First-principles data

1. cerium monoxide (Fm$\bar{3}$m), neutral cerium-site vacancy (V$_{Ce}$), supercell of 32 atoms: r2SCAN meta-GGA DOS within ~0.4 eV of E$_F$ 1.758 states/eV per atom
2. (100) Rh$_6$CoPt$_2$ surface (C2/m), slab thickness = 21.6 Å: DFT (PBEsol) surface energy σ 2.93 J/m^2
3. Sr$_2$Rh$_4$CuSb$_3$ (P$\bar{4}$m2): DFT (PBEsol) (remark: doubtful: it relaxed to a cell whose proportions differ from the given one's by over 8%) DOS within ~0.4 eV of E$_F$ 0.613 states/eV per atom
4. cubic antiperovskite Ca$_3$GeO (Pm$\bar{3}$m), scandium-for-calcium substitution (Sc$_{Ca}$), sublattice concentration 1/24: DFT (PBEsol) (remark: doubtful) M$_{tot}$ per cell 0.219 Bohr magnetons, maximum atom-resolved spin moment 0.038 Bohr magnetons
5. Ti$_4$AlC$_2$S (P$\bar{6}$m2): HSE06 hybrid DFT computed bandgap energy 0.00 eV
6. Mo2SeTe3, neutral Te vacancy (site 2 of 3) in a sheet, 36-atom cell: r2SCAN meta-GGA DOS within ~0.4 eV of E$_F$ 0.248 states/eV per atom
7. ordered ZrW$_{0.5}$Mo$_{0.5}$S$_4$ (Pm), niobium-for-zirconium substitution (Nb$_{Zr}$) (site 2 of 2), sublattice concentration 1/8: r2SCAN+D3(BJ) unit-cell parameter a 5.866 Å, unit-cell parameter b 3.325 Å, length of lattice vector c 12.27 Å, mean distance between the dopant and its 6 nearest neighbours 2.474 Å, relative change in volume per atom -0.754 %
8. Ta2NbSi2 (P4/mbm): PET-OMAD-S (machine-learned potential) volume per atom 15.5 Å³ per atom
9. (110) TiPd$_2$Zn$_3$ surface (P4mm), slab thickness = 9.0 Å: r2SCAN meta-GGA mean nearest-neighbour (NN) spacing 2.601 Å, film thickness t from the outermost nuclear positions 7.094 Å, minimum nearest-neighbour distance 2.547 Å
10. TaSe2H (Cm): optB88-vdW computed bandgap energy 1.72 eV
11. (100) MnFe$_3$Co surface (Cmmm), slab thickness = 7.9 Å: PET-OMat-S (machine-learned potential) surface energy σ 2.44 J/m^2
12. alpha-Cs3Sb2Cl9 (P-3m1), Hg substituting for Sb, 1 in 4: r2SCAN meta-GGA (remark: doubtful) M$_{tot}$ per cell 0.333 Bohr magnetons, maximum atom-resolved spin moment 0.063 Bohr magnetons
13. PdTeSe (P21/m), (010) surface, 5.9 Å film: HSE12s electron work function 5.32 eV
14. TiPt (P4/mmm), neutral oxygen interstitial defect (O$_{i}$), supercell of 32 atoms: TASK DOS within ~0.4 eV of E$_F$ 0.858 states/eV per atom
15. ScPtIn2 (I4/mmm), (100) surface, 4.5 Å film: r2SCAN meta-GGA surface energy σ 0.98 J/m^2
16. Pt$_6$Cu$_5$As (Immm), neutral platinum-site vacancy (V$_{Pt}$) (next to 1 As, 7 Cu and 4 Pt), 36-site supercell, all Δμ = 0 relative to the elemental phases: DFT-LDA (remark: doubtful: it includes the strain energy of another functional's geometry) defect formation energy 2.02 eV
17. ordered Cd$_{0.4}$Hg$_{0.4}$Zn$_{0.2}$Te (I$\bar{4}$m2): Stillinger-Weber (force field) elastic modulus C$_{44}$ 19.87 GPa, VRH Poisson's ratio 0.326, v$_L$ (polycrystal) 3.167 km s⁻¹, v$_t$ (polycrystal) 1.608 km s⁻¹, elastic Debye temperature θ$_D$ 167.9 K
18. ScGe2 (Cmcm), Al substituting for Ge (next to 2 Ge and 6 Sc), 1 in 36: r2SCAN meta-GGA ΔE$_{sub}$ 0.47 eV
19. Ti$_4$SnC$_2$Se (P$\bar{6}$m2): DFT (PBEsol) elastic modulus C$_{33}$ 302.4 GPa, elastic modulus C$_{44}$ 122.5 GPa, VRH Poisson's ratio 0.215, v$_L$ (polycrystal) 7.022 km s⁻¹, v$_t$ (polycrystal) 4.231 km s⁻¹, elastic Debye temperature θ$_D$ 580.6 K
20. Ru$_3$WNi$_2$Cu$_2$Al$_8$ (Fmmm): HISS+SOC DOS within ~0.4 eV of E$_F$ 0.285 states/eV per atom
21. TiNbMo$_4$ (Cmmm): r2SCAN+SOC DOS within ~0.2 eV of E$_F$ 0.564 states/eV per atom
22. Ba$_3$Ti$_2$MnO$_9$ (P$\bar{3}$m1), neutral barium-site vacancy (V$_{Ba}$) (site 2 of 2), 30-site supercell, all Δμ = 0 relative to the elemental phases: r2SCAN meta-GGA defect formation energy 9.47 eV
23. (110) ordered Mg$_{0.5}$Zn$_{0.5}$Zr$_2$ surface (P4/mmm), slab thickness = 8.9 Å: HSE06 hybrid DFT computed bandgap energy 0.00 eV
24. La$_2$IrRh$_3$Ga$_4$ (P$\bar{4}$m2), neutral rhodium-site vacancy (V$_{Rh}$) (site 3 of 3), 30-site supercell, all Δμ = 0 relative to the elemental phases: DFT (PBEsol) defect formation energy 1.80 eV